Calculated properties

monoclinic P21/c ZrO2 co-doped with Zn (3.12%) and Mo (3.12%) on the cation sublattice, stress-free, one quasi-random Zr30ZnMoO64 cell by r²SCAN+rVV10 → mean interatomic distance from Mo to its bonded neighbors 1.955 Å